Relaxed structures from a DFT study of randomly placed Mg atoms on Al sites in Al3Sc (Pm-3m); 12.0 per 100 lattice sites, or 16% of the Al sites

They can include metastable forms, forms that only their symmetry keeps from distorting, and reference structures, such as a clean host or a free molecule. Many lattices were held, and may come from another functional. Learned potentials proposed many of the starting structures, and made any amorphous part.

A periodic cell (131 Al, 25 Mg and 52 Sc atoms), relaxed in PBEsol with the lattice free:
208
Lattice="-0.0014 8.261 -12.375 0.0026 12.3901 8.2492 16.5414 0.0015 0.003" pbc="T T T"
Sc 8.265 8.264 -12.367
Sc 4.169 8.28 -12.336
Al 2.075 8.282 -10.318
Al 6.204 8.277 -10.326
Al 10.318 8.299 -10.293
Al 14.483 8.294 -10.317
Al 0.025 10.341 -10.299
Al 4.14 10.321 -10.291
Al 8.269 10.33 -10.337
Al 12.375 10.365 -10.303
Mg 2.08 6.184 -8.27
Al 6.206 6.194 -8.257
Mg 10.318 6.197 -8.265
Al 14.474 6.218 -8.251
Sc -0.002 8.255 -8.253
Sc 4.179 8.254 -8.291
Sc 8.193 8.31 -8.284
Sc 12.44 8.266 -8.293
Al 2.065 10.318 -8.268
Al 6.189 10.348 -8.279
Al 10.345 10.311 -8.266
Mg 14.479 10.362 -8.257
Sc 8.266 12.341 -8.289
Sc 4.139 12.425 -8.299
Sc 12.358 12.432 -8.257
Sc 0.046 12.423 -8.247
Al 14.482 14.431 -8.222
Al 2.101 14.459 -8.228
Al 14.473 4.149 -6.167
Al 10.321 4.151 -6.186
Al 4.179 6.187 -6.187
Al 8.23 6.2 -6.191
Al 12.428 6.21 -6.176
Al 16.513 6.184 -6.187
Al 2.073 8.22 -6.195
Al 6.208 8.24 -6.187
Al 14.459 8.241 -6.192
Mg 10.33 8.268 -6.179
Al 0.005 10.313 -6.197
Mg 4.141 10.326 -6.215
Al 8.237 10.312 -6.198
Al 12.418 10.305 -6.203
Al 10.338 12.317 -6.196
Al 2.077 12.429 -6.206
Al 6.196 12.376 -6.19
Al 14.468 12.402 -6.209
Mg 8.247 14.441 -6.206
Al 0.015 14.456 -6.187
Al 4.137 14.46 -6.197
Al 2.104 16.543 -6.195
Mg 10.296 16.545 -6.179
Al 14.457 16.469 -6.188
Al 6.229 16.584 -6.175
Al 12.403 14.424 -6.15
Al 14.505 10.3 -4.157
Sc 12.439 12.297 -4.15
Sc 16.512 12.428 -4.203
Al 14.461 14.46 -4.172
Sc 0.048 16.519 -4.171
Sc 4.19 4.091 -4.123
Sc 16.505 4.135 -4.09
Sc 8.23 4.168 -4.122
Sc 12.426 4.155 -4.125
Al 2.072 6.188 -4.11
Al 6.21 6.186 -4.138
Al 10.329 6.184 -4.108
Al 14.46 6.184 -4.122
Sc 4.177 8.216 -4.119
Sc 16.502 8.182 -4.147
Sc 8.231 8.26 -4.088
Sc 12.437 8.253 -4.076
Mg 2.054 10.3 -4.147
Al 6.17 10.321 -4.119
Al 10.358 10.287 -4.103
Sc 8.299 12.256 -4.122
Sc 4.1 12.427 -4.126
Mg 10.314 14.42 -4.096
Al 2.078 14.464 -4.142
Mg 6.221 14.475 -4.109
Sc 12.428 16.53 -4.102
Sc 4.113 16.562 -4.127
Al 2.062 18.617 -4.109
Al 6.185 18.612 -4.113
Al 10.351 18.623 -4.079
Mg 14.499 18.628 -4.138
Sc 8.241 16.648 -4.038
Al 4.174 2.062 -2.061
Al 8.253 2.067 -2.059
Al 12.399 2.099 -2.052
Al 16.531 2.077 -2.06
Al 2.081 4.08 -2.07
Al 6.222 4.096 -2.051
Al 14.456 4.129 -2.051
Al 10.322 4.162 -2.061
Al 8.265 6.192 -2.056
Al 12.393 6.171 -2.07
Al 16.52 6.182 -2.059
Al 2.078 8.247 -2.054
Al 10.319 8.233 -2.078
Al 14.469 8.231 -2.057
Al 4.117 10.324 -2.07
Mg 16.53 10.345 -2.064
Al 10.342 12.329 -2.053
Al 8.288 14.443 -2.057
Mg 12.444 14.434 -2.05
Mg 16.516 14.438 -2.061
Al 4.101 14.459 -2.054
Al 6.194 16.548 -2.058
Al 10.342 16.528 -2.051
Al 14.48 16.549 -2.072
Al 0.005 18.581 -2.075
Al 4.151 18.584 -2.068
Al 12.424 18.598 -2.074
Mg 4.172 6.166 -2.047
Al 6.218 8.276 -2.05
Al 8.291 10.298 -2.029
Al 12.418 10.315 -2.043
Al 2.068 12.413 -2.049
Mg 6.202 12.369 -2.033
Al 14.475 12.352 -2.045
Al 2.07 16.516 -2.048
Al 8.245 18.624 -2.038
Sc 12.364 8.208 -0.067
Sc 0.016 0.061 0.034
Sc 12.359 0.095 0.04
Al 6.229 2.05 -0.002
Al 2.08 2.082 0.029
Al 10.312 2.095 -0.001
Al 14.46 2.073 0.009
Sc 4.187 4.044 0.039
Sc 8.261 4.131 -0.002
Sc 12.394 4.126 -0.003
Sc 16.513 4.091 -0.003
Mg 2.082 6.167 -0.008
Al 6.203 6.187 0.018
Al 10.318 6.175 -0.024
Al 14.47 6.167 -0.023
Sc 8.267 8.244 0.006
Sc 16.511 8.25 -0.034
Sc 4.218 8.333 -0.001
Al 2.071 10.314 0.014
Al 6.231 10.342 0.023
Al 10.333 10.307 -0.017
Al 14.463 10.324 -0.001
Sc 4.1 12.385 0.048
Sc 8.313 12.393 0.034
Sc 12.393 12.382 0.018
Al 6.211 14.432 0.009
Al 14.467 14.44 0.047
Al 2.07 14.477 0.002
Al 10.34 14.482 0.017
Sc 4.217 16.492 -0.022
Sc 8.226 16.492 -0.002
Sc 12.444 16.54 0.031
Sc 16.464 16.527 0.004
Sc 0.021 12.393 0.085
Al 10.321 4.131 2.043
Al 4.184 6.205 2.034
Al 12.367 6.176 2.029
Al 10.33 8.222 2.043
Al 8.284 10.336 2.042
Al 6.218 12.39 2.037
Al 2.074 4.116 2.06
Al 6.218 4.132 2.057
Al 14.469 4.164 2.064
Al 0 6.173 2.058
Al 8.257 6.183 2.056
Mg 14.482 8.199 2.06
Mg 2.08 8.272 2.077
Al 6.198 8.275 2.054
Al 0.015 10.317 2.074
Al 4.162 10.335 2.08
Mg 12.377 10.306 2.081
Al 2.08 12.389 2.101
Al 10.331 12.399 2.076
Al 14.465 12.418 2.068
Al 4.163 14.453 2.059
Al 8.261 14.463 2.067
Al 12.411 14.479 2.052
Al 16.519 14.481 2.071
Mg 2.076 16.51 2.07
Al 6.208 16.51 2.061
Sc 8.239 8.307 4.042
Al 6.212 6.193 4.093
Al 10.283 6.166 4.085
Sc 12.346 8.12 4.135
Al 2.082 10.34 4.139
Al 6.199 10.334 4.126
Al 10.336 10.351 4.112
Sc 0.005 12.446 4.086
Sc 4.193 12.408 4.091
Sc 8.231 12.364 4.123
Sc 12.399 12.49 4.122
Al 6.239 14.449 4.126
Al 2.087 14.467 4.126
Mg 10.303 14.494 4.125
Al 14.466 14.477 4.133
Sc 0.041 8.215 4.196
Sc 4.186 8.262 4.152
Mg 14.489 10.33 4.16
Al 4.16 10.349 6.187
Al 8.251 10.345 6.189
Al 0.051 10.361 6.183
Mg 12.38 10.367 6.174
Mg 2.095 12.418 6.185
Al 6.199 12.385 6.194
Al 10.312 12.424 6.197
Al 14.488 12.468 6.195

A periodic cell (131 Al, 25 Mg and 52 Sc atoms), relaxed in PBEsol with the lattice free:
208
Lattice="-12.3837 -8.2503 -4.1444 -8.2527 4.1369 12.4006 -4.139 12.3803 -8.2653" pbc="T T T"
Al -12.359 6.183 -10.357
Mg -14.441 4.135 -10.344
Mg -14.449 2.069 -8.272
Al -10.303 6.196 -8.283
Sc -12.362 8.215 -8.256
Sc -8.261 8.244 -8.274
Al -6.21 10.31 -8.265
Sc -16.61 4.125 -8.19
Sc -12.305 4.151 -8.233
Al -14.467 6.166 -8.224
Mg -12.381 -2.026 -6.249
Al -14.461 0.013 -6.218
Al -10.318 0.016 -6.208
Al -16.519 2.046 -6.2
Al -12.348 2.03 -6.227
Al -18.605 4.134 -6.17
Al -14.46 4.129 -6.217
Al -10.295 4.123 -6.213
Al -20.629 6.219 -6.175
Al -16.539 6.199 -6.188
Al -12.391 6.173 -6.221
Al -8.249 6.199 -6.226
Al -14.479 8.227 -6.216
Al -10.317 8.225 -6.209
Al -6.191 8.261 -6.221
Al -8.23 10.318 -6.216
Al -4.164 10.342 -6.195
Al -6.207 12.35 -6.221
Sc -12.336 -4.078 -4.237
Al -14.452 -2.051 -4.164
Al -10.318 -2.032 -4.153
Sc -8.24 -0.036 -4.183
Al -14.454 2.064 -4.165
Al -10.309 2.059 -4.169
Sc -16.556 4.123 -4.174
Sc -12.353 4.09 -4.233
Sc -8.26 4.165 -4.188
Al -14.483 6.158 -4.187
Al -10.323 6.191 -4.181
Al -6.189 6.188 -4.174
Sc -12.474 8.172 -4.212
Sc -8.222 8.216 -4.207
Sc -4.136 8.222 -4.192
Al -6.202 10.304 -4.156
Sc -16.486 0.01 -4.105
Sc -12.392 0.039 -4.112
Al -18.581 2.07 -4.122
Al -6.2 2.075 -4.144
Sc -4.129 4.178 -4.119
Al -18.577 6.19 -4.114
Sc -16.526 8.261 -4.14
Mg -10.313 10.337 -4.135
Sc -8.178 12.424 -4.089
Mg -12.397 -6.199 -2.07
Mg -14.438 -4.087 -2.095
Mg -10.328 -4.128 -2.063
Al -12.377 -2.062 -2.084
Al -8.249 -2.073 -2.075
Al -16.531 -2.039 -2.061
Al -18.575 0.041 -2.065
Al -14.449 0.011 -2.071
Al -10.327 -0.025 -2.089
Al -6.217 -0.039 -2.068
Al -16.538 2.071 -2.087
Al -12.381 2.092 -2.073
Mg -8.251 2.074 -2.11
Al -4.169 2.079 -2.098
Al -18.574 4.125 -2.073
Mg -14.465 4.105 -2.086
Al -10.332 4.155 -2.076
Al -6.208 4.176 -2.102
Al -2.077 4.152 -2.083
Al -20.628 6.168 -2.061
Al -16.526 6.18 -2.072
Mg -12.397 6.172 -2.069
Al -8.265 6.189 -2.064
Al -4.116 6.22 -2.073
Al -18.545 8.237 -2.068
Al -14.455 8.232 -2.077
Mg -10.309 8.23 -2.06
Mg -6.207 8.256 -2.066
Al -16.482 10.337 -2.077
Mg -12.437 10.316 -2.058
Al -8.261 10.335 -2.056
Al -10.314 12.429 -2.061
Sc -4.132 -0.04 -0.064
Mg -2.083 2.065 -0.069
Sc -20.635 8.224 -0.059
Al -14.445 -6.157 0.048
Sc -16.512 -4.149 -0.036
Al -10.335 -2.05 0.002
Al -6.187 -2.093 -0.027
Al -14.474 -2.043 -0.005
Sc -12.427 -0.026 -0.016
Sc -8.256 -0.034 -0.045
Sc -16.515 0.059 -0.034
Al -18.586 2.072 -0.002
Al -14.442 2.062 0.009
Mg -10.336 2.068 -0.005
Al -6.192 2.066 -0.029
Sc -20.627 4.13 -0.004
Sc -16.556 4.086 -0.003
Sc -8.21 4.167 0.005
Sc -4.2 4.179 -0.049
Al -22.688 6.18 -0.017
Al -18.568 6.202 -0.021
Al -14.479 6.171 0.02
Al -10.321 6.182 0.039
Al -6.195 6.233 0.01
Sc -16.484 8.26 -0.038
Mg -18.57 10.335 -0.031
Al -14.476 10.346 0.011
Al -10.329 10.345 0.02
Sc -12.397 12.449 -0.006
Sc -8.252 12.386 0.021
Al -10.31 14.446 0.037
Sc -12.406 -4.08 0.101
Sc -12.403 4.139 0.089
Sc -12.439 8.218 0.086
Sc -8.264 8.301 0.051
Al -8.265 2.07 2.028
Al -4.126 2.067 2.039
Al -22.687 4.139 2.04
Al -20.593 6.209 2.048
Al -18.575 8.277 2.048
Al -14.478 -4.116 2.092
Mg -8.294 -2.056 2.077
Mg -16.503 -2.039 2.08
Al -12.401 -2.038 2.093
Al -18.573 0.016 2.062
Al -14.458 0.021 2.067
Al -10.341 0.007 2.057
Mg -6.17 0.04 2.061
Al -12.42 2.035 2.06
Al -20.64 2.082 2.069
Al -16.524 2.061 2.066
Al -18.572 4.122 2.059
Al -14.49 4.099 2.057
Al -10.318 4.144 2.079
Al -6.172 4.121 2.067
Mg -16.52 6.194 2.076
Al -12.408 6.195 2.101
Mg -8.248 6.217 2.101
Al -14.479 8.269 2.093
Al -10.323 8.271 2.093
Al -16.5 10.322 2.061
Al -8.274 10.33 2.091
Mg -12.391 10.361 2.071
Al -14.459 12.411 2.075
Al -10.314 12.404 2.077
Al -12.382 14.415 2.07
Sc -12.388 16.44 4.043
Al -10.33 -2.047 4.134
Sc -20.642 -0.018 4.085
Sc -12.389 0.014 4.138
Al -22.692 2.096 4.085
Al -18.575 2.068 4.096
Al -14.455 2.059 4.131
Al -10.368 2.089 4.111
Al -6.167 2.056 4.139
Sc -12.438 4.103 4.059
Sc -8.246 4.076 4.102
Sc -20.602 4.151 4.072
Al -18.564 6.199 4.142
Al -14.467 6.197 4.142
Al -10.322 6.196 4.129
Al -6.186 6.209 4.137
Sc -12.39 8.267 4.125
Al -14.451 10.34 4.139
Sc -16.467 -4.149 4.215
Al -18.562 -2.052 4.164
Al -14.44 -2.044 4.167
Sc -16.508 0.049 4.16
Sc -8.34 0.128 4.178
Sc -16.51 4.093 4.165
Sc -16.52 8.294 4.165
Sc -8.253 8.311 4.18
Al -10.32 10.338 4.163
Sc -12.384 12.429 4.173
Al -18.551 -4.132 6.195
Al -20.617 -2.038 6.18
Al -16.521 -2.044 6.182
Al -18.566 0.006 6.164
Al -14.431 0.035 6.188
Al -10.345 0.052 6.211
Al -16.505 2.074 6.191
Al -12.407 2.09 6.195
Al -8.262 2.089 6.237
Al -14.431 4.117 6.197
Mg -10.318 4.125 6.212
Mg -6.201 4.119 6.235
Al -16.505 6.198 6.193
Mg -12.4 6.194 6.21
Al -8.262 6.192 6.18
Al -14.439 8.279 6.194
Al -10.326 8.266 6.199
Al -12.371 10.318 6.173
Al -18.56 -2.058 8.203
Sc -16.517 0.05 8.216
Sc -12.36 0.048 8.268
Al -14.449 2.049 8.26
Al -10.322 2.079 8.298
Sc -12.429 4.089 8.335
Al -10.336 6.202 8.308
Sc -8.252 4.134 8.352
Al -14.454 0.009 10.321
Al -12.392 2.043 10.342
Al -10.336 4.104 10.316

A periodic cell (131 Al, 25 Mg and 52 Sc atoms), relaxed in PBEsol with the lattice free:
208
Lattice="-4.1284 12.4016 -0.0008 -0.0013 0.0007 -16.5094 -16.5191 -4.1357 -0.0011" pbc="T T T"
Sc -16.51 -4.133 -16.501
Sc -12.436 -0.047 -16.504
Sc -8.273 0.043 -16.456
Sc -4.102 0.042 -16.504
Al -10.36 2.066 -16.49
Sc -8.259 4.046 -16.502
Sc -8.233 8.311 -16.492
Sc -4.138 8.32 -16.459
Mg -10.333 10.353 -16.497
Al -6.199 10.368 -16.494
Al -8.262 6.156 -14.469
Al -10.366 8.263 -14.461
Al -6.192 8.288 -14.459
Mg -16.488 -2.065 -14.413
Al -12.421 -2.078 -14.429
Al -8.275 -2.06 -14.434
Al -14.462 -0.014 -14.414
Al -10.342 -0.026 -14.435
Al -6.198 0.027 -14.432
Al -2.058 0.003 -14.431
Al -16.47 2.055 -14.45
Mg -12.405 2.059 -14.428
Al -8.273 2.063 -14.416
Al -4.143 2.069 -14.437
Al -18.556 4.127 -14.444
Al -14.439 4.134 -14.446
Al -10.337 4.129 -14.442
Al -6.195 4.098 -14.441
Mg -2.056 4.131 -14.435
Mg -16.519 6.207 -14.448
Al -12.403 6.18 -14.448
Al -4.144 6.174 -14.449
Al -18.558 8.268 -14.431
Mg -14.472 8.294 -14.445
Al -8.237 10.371 -14.439
Al -4.121 10.369 -14.447
Sc -8.272 8.217 -12.503
Sc -4.133 8.275 -12.464
Al -10.316 -2.067 -12.352
Sc -8.273 0.011 -12.386
Sc -4.139 0.046 -12.405
Al -14.43 2.07 -12.358
Al -10.326 2.074 -12.367
Al -6.217 2.072 -12.375
Sc -16.479 4.094 -12.383
Sc -8.267 4.132 -12.381
Al -18.572 6.192 -12.378
Al -14.454 6.201 -12.353
Al -10.332 6.183 -12.423
Al -6.196 6.182 -12.434
Al -2.071 6.202 -12.394
Sc -12.39 8.257 -12.377
Al -10.338 10.347 -12.429
Al -6.198 10.343 -12.422
Al -14.452 -2.066 -12.332
Sc -16.474 0.049 -12.297
Sc -12.385 -0.041 -12.333
Al -2.055 2.074 -12.328
Sc -4.165 4.122 -12.35
Sc -12.393 4.163 -12.345
Sc -20.628 8.233 -12.348
Sc -16.541 8.308 -12.293
Mg -8.274 10.327 -10.356
Al -16.488 -2.071 -10.328
Al -12.381 -2.065 -10.285
Al -8.286 -2.063 -10.322
Al -14.427 0.018 -10.297
Al -10.303 0.005 -10.339
Al -6.228 0.03 -10.335
Al -2.058 0.004 -10.33
Al -16.488 2.092 -10.301
Al -12.369 2.091 -10.345
Al -8.268 2.083 -10.329
Al -4.166 2.079 -10.314
Mg -18.59 4.114 -10.316
Al -14.456 4.143 -10.31
Al -10.326 4.15 -10.321
Al -6.224 4.16 -10.325
Al -2.073 4.19 -10.338
Al -16.501 6.174 -10.329
Al -12.418 6.192 -10.307
Al -8.262 6.195 -10.331
Al -4.138 6.21 -10.345
Mg -10.324 8.21 -10.318
Mg -6.193 8.223 -10.335
Al -18.578 8.256 -10.305
Al -14.439 8.258 -10.324
Al -4.111 10.318 -10.313
Al -14.439 -2.056 -8.294
Al -10.311 -2.067 -8.284
Sc -16.502 0.041 -8.31
Sc -8.304 0.045 -8.26
Sc -4.187 0.038 -8.269
Sc -12.337 0.051 -8.337
Al -14.435 2.085 -8.267
Al -10.322 2.099 -8.272
Al -6.221 2.09 -8.268
Mg -2.049 2.081 -8.29
Sc -12.394 4.128 -8.264
Sc -8.272 4.144 -8.264
Sc -4.166 4.196 -8.304
Sc -16.502 8.224 -8.308
Sc -20.575 8.268 -8.261
Al -18.565 2.055 -8.224
Sc -16.48 4.138 -8.221
Al -18.571 6.183 -8.231
Al -14.457 6.176 -8.243
Al -10.356 6.181 -8.217
Al -6.202 6.193 -8.213
Sc -12.464 8.217 -8.223
Sc -4.103 8.219 -8.17
Mg -10.358 10.322 -8.227
Mg -6.195 10.344 -8.215
Sc -8.267 8.147 -8.135
Al -16.507 -2.053 -6.213
Mg -12.374 -2.071 -6.216
Al -8.299 -2.072 -6.201
Mg -14.448 0.023 -6.213
Al -10.344 0.021 -6.202
Al -6.216 -0.013 -6.196
Al -2.054 0.009 -6.195
Al -16.508 2.068 -6.186
Al -12.366 2.063 -6.213
Al -8.288 2.075 -6.205
Mg -4.131 2.088 -6.185
Al -18.547 4.144 -6.189
Al -14.428 4.114 -6.185
Al -10.336 4.119 -6.206
Al -6.217 4.152 -6.185
Al -2.035 4.157 -6.197
Al -16.521 6.218 -6.191
Al -12.38 6.179 -6.178
Al -8.299 6.161 -6.154
Al -4.122 6.168 -6.175
Al -10.363 8.236 -6.189
Al -18.562 8.259 -6.204
Al -14.469 8.259 -6.177
Al -6.202 8.254 -6.169
Al -8.275 10.345 -6.2
Al -4.096 10.355 -6.182
Sc -16.509 -4.097 -4.17
Sc -8.285 -0.039 -4.175
Al -18.567 6.204 -4.153
Sc -4.117 8.294 -4.181
Al -6.187 10.327 -4.155
Al -14.447 -2.065 -4.125
Al -10.333 -2.088 -4.133
Sc -4.102 -0.068 -4.099
Sc -16.509 -0.045 -4.087
Sc -12.385 0.042 -4.103
Al -10.316 2.046 -4.145
Mg -18.568 2.071 -4.101
Al -14.464 2.079 -4.118
Mg -6.217 2.06 -4.12
Al -2.061 2.055 -4.12
Sc -12.344 4.086 -4.13
Sc -8.347 4.124 -4.122
Sc -4.09 4.144 -4.072
Sc -16.503 4.152 -4.136
Mg -14.427 6.205 -4.121
Al -10.344 6.209 -4.109
Mg -6.211 6.193 -4.097
Sc -16.548 8.262 -4.095
Sc -12.352 8.304 -4.129
Sc -8.315 8.312 -4.143
Al -10.337 10.361 -4.132
Al -16.509 -2.099 -2.064
Al -12.412 -2.061 -2.095
Al -8.262 -2.053 -2.062
Al -14.426 -0.007 -2.091
Al -6.22 -0.017 -2.061
Al -2.051 0.013 -2.063
Al -8.275 2.042 -2.069
Al -4.103 2.032 -2.089
Al -16.463 2.072 -2.08
Al -14.439 4.119 -2.082
Al -10.339 4.105 -2.054
Al -6.234 4.096 -2.07
Al -18.572 4.162 -2.065
Al -16.53 6.197 -2.061
Al -12.382 6.201 -2.08
Al -8.286 6.204 -2.065
Al -4.132 6.241 -2.054
Al -18.596 8.289 -2.086
Al -14.448 8.292 -2.075
Al -10.323 8.291 -2.06
Al -6.202 8.301 -2.071
Al -8.24 10.342 -2.051
Mg -4.128 10.352 -2.084
Mg -10.325 -0.007 -2.049
Al -12.405 2.064 -2.041
Al -2.047 4.081 -2.041
Sc -16.428 -0.011 -0.073
Al -14.447 6.206 -0.053
Sc -16.538 8.308 -0.081
Al -14.45 -2.084 -0.018
Al -10.32 -2.056 -0.001
Al -6.202 2.026 -0.004
Al -14.45 2.065 -0.025
Al -2.035 2.073 -0.026
Sc -4.176 4.042 -0.044
Sc -16.47 4.125 -0.028
Sc -12.419 4.138 -0.031
Al -18.565 6.199 -0.013
Mg -10.309 6.202 -0.016
Mg -6.199 6.181 -0.023
Mg -2.071 6.196 -0.035
Sc -12.424 8.265 -0.034
